Simulation summary

formula & space group & system & theory & result & measured \\
\hline
intermetallic Cr2Pt3 & I4/mmm, #139 & - & DFT (PBEsol) & lattice constant a 2.660 Å; lattice constant c 19.09 Å; density 16.95 g/cm³; mean distance to the nearest neighbour 2.592 Å & - \\
MgTaN2 & I41/amd & - & DFT (r2SCAN) & lattice constant a 4.288 Å; lattice constant c 8.843 Å; density 9.531 g/cm³; mean distance to the nearest neighbour 2.144 Å & - \\
Sc2ZnAl3 & R-3m & - & DFT (r2SCAN) & lattice constant a 5.342 Å; lattice constant c 12.79 Å; density 3.722 g/cm³; mean distance to the nearest neighbour 2.782 Å & - \\
delafossite CuAlO2 & R-3m & +1% uniaxial strain along [0001] & DFT (r2SCAN) & lattice constant a 2.837 Å; lattice constant c 17.14 Å; density 5.108 g/cm³; mean distance to the nearest neighbour 1.889 Å; shortest distance from Cu to its first shell of neighbours 1.884 Å; longest distance from Cu to its first shell of neighbours 1.884 Å & unstrained CuAlO2 (delafossite, R-3m): a = 2.857, c = 16.939 Å; unstrained CuAlO2 (rhombohedral, R-3m): density 5.104 g/cm³ (X-ray) \\
TaNiAl2 & P4/mmm & - & DFT (r2SCAN) & lattice constant a 2.847 Å; lattice constant c 6.946 Å; density 8.661 g/cm³; mean distance to the nearest neighbour 2.565 Å & - \\
lead cadmium iodide Pb2CdI6 & P-31m, #162 & at 3 GPa & HSE06+D3 & lattice constant a 7.517 Å; lattice constant c 6.619 Å; density 6.605 g/cm³; mean distance to the nearest neighbour 3.021 Å; shortest distance from I to its first shell of neighbours 2.983 Å; longest distance from I to its first shell of neighbours 3.153 Å & - \\
titanium molybdenum ruthenium nitride TiMo2RuN2 & Imm2, #44 & - & DFT (r2SCAN) & lattice constant a 4.207 Å; lattice constant b 4.211 Å; lattice constant c 7.948 Å; density 8.699 g/cm³; mean distance to the nearest neighbour 2.072 Å & - \\
Mo2IrSi3 & P4/mmm & - & DFT (r2SCAN) & lattice constant a 2.999 Å; lattice constant c 9.015 Å; density 9.591 g/cm³; mean distance to the nearest neighbour 2.584 Å; shortest distance from Ir to its first shell of neighbours 2.625 Å; longest distance from Ir to its first shell of neighbours 2.625 Å & - \\
GeH6Rb2Si & Pm, #6 & - & DFT (r2SCAN) & lattice constant a 4.955 Å; lattice constant b 5.556 Å; lattice constant c 7.163 Å; density 2.476 g/cm³; mean distance to the nearest neighbour 1.850 Å; β of the conventional cell 109.2 ° & - \\
InGa3P4 & Pm & - & hybrid DFT (HSE06) & lattice constant a 6.472 Å; lattice constant b 3.925 Å; lattice constant c 6.821 Å; density 4.292 g/cm³; mean distance to the nearest neighbour 2.384 Å; β of the conventional cell 90.01 ° & - \\
w-BN & P63mc, #186 & +1.2% uniaxial strain along [1-100] & DFT (r2SCAN) & lattice constant a 2.568 Å; lattice constant c 4.209 Å; density 3.451 g/cm³; mean distance to the nearest neighbour 1.565 Å; shortest distance from B to its first shell of neighbours 1.565 Å; longest distance from B to its first shell of neighbours 1.577 Å & unstrained BN (w-BN, P63mc): a = 2.55, c = 4.213 Å (298 K, X-ray structural analysis); unstrained BN (wurtzite, P63mc): density 3.48 g/cm³ (300 K) \\
WV4 & P-1 & - & DFT (r2SCAN) & lattice constant a 3.029 Å; lattice constant b 5.001 Å; lattice constant c 4.996 Å; density 9.345 g/cm³; mean distance to the nearest neighbour 2.596 Å; mean distance from W to its 8 nearest neighbours 2.622 Å & - \\